Calculated properties

With PET-OMat-S+D3(BJ) (machine-learned potential), we obtain for a neutral interstitial hydrogen atom in GaInO3 (R-3) (supercell size: 40 atoms, reference: pure elements) a ΔEf of 0.53 eV.